Calculations on monoclinic Fe₂(SO₄)₃ with r2SCAN+U yield a calculated smallest direct band-gap energy E_g,dir of 2.57 eV.
Calculations on LiBeBO₃ (P1̄) with r2SCAN+rVV10 yield a shear modulus of elasticity of 54 GPa and a modulus of elasticity of 138 GPa.
Calculations on ThSc₃P₄ (Cmmm) with r2SCAN+rVV10 yield a net spin moment of 0.00 μB per atom.
With HSE, we obtain for BaZnAs₂O₇ (P2₁/c) a calculated bandgap energy of 5.13 eV.
Calculations on Er₃As₂Te(101̄2) surface (P3̄m1) with r²SCAN yield a r2SCAN molecular adsorption energy of H₂O of -0.94 eV.
Calculations on Na4HgSe3 (Cc) with r2SCAN+rVV10 yield a ρ of 3.94 g/cm³, an energy relative to competing phases of 52 meV per atom and a cohesive energy of 2.64 eV atom⁻¹.
Calculations on Li₃V₅O₈ (R3̄m) with r²SCAN yield a K_0 of 156 GPa.
With GGA-PBEsol, we obtain for V₈C₇ (P4₃32) a shear modulus of elasticity of 196 GPa and a modulus of elasticity of 473 GPa.
Calculations on LiEu₂Mg (P4/mmm) with r2SCAN+rVV10 yield a ρ of 4.31 g/cm³, an energy relative to competing phases of 34 meV per atom, a cohesive energy of 2.08 eV atom⁻¹ and a density of states at the Fermi level of 0.98 per eV per atom.
With r2SCAN+rVV10, we obtain for Mg₄Te₃Se (P4̄3m) a net spin moment of 0.00 μB per atom.
With r2SCAN+rVV10, we obtain for AgAu₄ (I4/m) a ρ of 17.34 g/cm³, an energy relative to competing phases of 3 meV per atom, a cohesive energy of 3.73 eV atom⁻¹ and a density of states at the Fermi level of 0.25 per eV per atom.
With r²SCAN, we obtain for SrMn₇O₁₂ (Im3̄) a maximum local magnetic moment of 3.37 μB, a μ_0M_s of 1.56 T and a Fermi-level spin polarization magnitude of 100 %.